Simulation summary

(0 1 0)-oriented TiZrN2 surface in Pmmn, No. 59, 4.5 Å film | optB86b-vdW | density of states within about 0.2 eV of the Fermi energy: 0.513 states/eV per atom
Ti2NbAlC2 in P3m1, neutral Nb-on-Ti antisite (site 4 of 4), 48-atom cell | r²SCAN (remark: doubtful: the average over energy may be far from the value at the Fermi level itself, and can even change the other way) | density of states within about 0.4 eV of the Fermi energy: 0.322 states/eV per atom
(0 1 0)-oriented Al2GaSb3 surface in Imm2, No. 44, 6.5 Å film | PBEsol (remark: doubtful: the gap is so narrow that the bands may be crossed or inverted) | computed direct band gap: 0.470 eV
CuInTe2 in I-42d, (110) surface, 4.4 Å film | LDA | ionisation energy: 5.0 eV
ReCsN2F2 in C2/c, No. 15 | PBEsol (remark: doubtful) | directionally averaged hole effective mass (harmonic mean): 0.670 m₀
(0 0 1)-oriented Cr2MoSi6 surface in C222, No. 21, 19.3 Å film | LDA (remark: doubtful: it includes the strain energy of another functional's geometry) | surface formation energy: 2.3 J/m²
rock-salt CaSe in Fm-3m | HSE06@PBE | computed largest gap near EF: 3.071 eV | computed HOMO-LUMO energy gap ΔEHL: 3.071 eV [experimental value: band gap = 3.85 eV (NaCl type, single crystal, 2 K, indirect, X conduction band to Γ valence band)]
NbTiBa2S6 in P-3m1, No. 164 | MACE-MPA-0 (machine-learned potential) (remark: doubtful: the cell and its end members may not have kept one structure) | ΔH_mix relative to BaTiS3 (P63/mmc) and BaNbS3 (P63/mmc): 1.244 meV/atom
TiHfSe4 in P-3m1, No. 164, neutral Hf vacancy (V_Hf), 24-atom cell, from the pure elements | PET-OMAD-S (machine-learned potential) (remark: doubtful: it includes the strain energy of another functional's geometry) | defect formation energy: 6.7 eV
rhombohedral bismuth selenide, nanosheet, 1 layer | PBE+D3 | ionisation energy: 6.0 eV
(1 0 0)-oriented ZnCuSrGe2 surface in I-4m2, No. 119, 4.2 Å film | PET-OMat-S (machine-learned potential) | surface formation energy: 0.8 J/m²
Al6As3PSb2 in C2, No. 5 | PBEsol | bulk modulus B0: 67 GPa
ZnMg3Se4 in Pm-3m, No. 221 | PW91 (remark: doubtful) | density of states within about 0.4 eV of the Fermi energy: 0.064 states/eV per atom
(10-10)-oriented α-gallium nitride surface, 5.6 Å film | PBE | surface formation energy: 1.4 J/m²
elpasolite Rb2NaYF6 in Fm-3m, Zr substituting for Y, 1 in 4 | r²SCAN | net magnetic moment of the simulation cell (spin only): 0.999 μB | largest local spin magnetic moment μ_spin: 0.755 μB
(11-20)-oriented ZnHgSeTe surface in R3m, No. 160, 6.5 Å film | PBEsol | ionisation energy: 5.3 eV
VTiHfN3 in P3m1, No. 156, substitutional O impurity at the N site (O_N) (next to 3 Hf and 3 Ti), 16.7% O | PBE | density of states within about 0.4 eV of the Fermi energy: 0.526 states/eV per atom
LiAlPI in R3m, Zn substituting for Li, 14.3% Zn | PBE | density of states within about 0.4 eV of the Fermi energy: 0.188 states/eV per atom
AlBNP in P3m1, No. 156 | PBE | volume per atom: 12 Å^3/atom
Zn2Mg5O7 in I4/mmm, No. 139, substitutional Ga impurity at the Mg site (Ga_Mg) (site 1 of 3), 10% Ga | PW91 (remark: doubtful) | net magnetic moment of the simulation cell (spin only): 0.114 μB | largest local spin magnetic moment μ_spin: 0.045 μB
NbO in Pm-3m, neutral H interstitial, 24-atom cell, O-rich | LDA | defect formation energy: -0.7 eV
NiPtFe in P3m1, No. 156 | EAM (force field) (remark: without LO-TO splitting) | highest optical phonon frequency at Γ: 275 1/cm
WMo2 in Fmmm, (001) surface, 13.5 Å film | PBE | WF: 4.5 eV
HfZrO4 in I-4m2, (100) surface, 6.0 Å film | PBE | surface formation energy: 0.9 J/m²